With optB86b-vdW, we obtain for manganese distannide (#58) (remark: not the ground state) a density of states within about 0.2 eV of the Fermi energy of 0.676 states/eV per atom, a spin polarization near E_F of -30.61 % and a highest spin magnetic moment among all atomic sites of 2.799 Bohr magnetons. In the lab, MnSn2 (tetragonal, I4/mcm) shows an ordered moment of 2.33 μB (for Mn, 4.2 K).
With LDA, we obtain for Au2 Sb1 Sn1 (#166) (biaxial ε_∥ = +1.5%, (11-20) plane) a density of states within about 0.2 eV of the Fermi energy of 0.449 states/eV per atom, a Fermi velocity averaged over the Fermi surface of 10.15 10⁵ m/s, a strain energy per atom of 2.857 meV per atom and a ⟨σ_∥⟩ (tension positive) of 1.449 GPa.
With HSEsol, we obtain for Hf3 N1 (#182) a density of states within about 0.2 eV of the Fermi energy of 0.184 states/eV per atom, an arithmetic mean of the Voigt and Reuss shear moduli of 92.88 GPa, a VRH Young's modulus of 236.1 GPa, a C11 of 290.6 GPa, a C12 of 122.1 GPa and a C13 of 96.78 GPa.
Calculations on Co1 Ni3 (#166) with HSE06 (remark: doubtful: the cells may be in different spin or electronic states, so their differences needn't come from the stated change) yield a density of states within about 0.2 eV of the Fermi energy of 0.440 states/eV per atom, a spin polarization near E_F of -52.61 % and a highest spin magnetic moment among all atomic sites of 2.128 Bohr magnetons. Experiment gives Co1 Ni3 (Fm-3m) an ordered moment of 1.9 μB (for Co, neutron diffraction).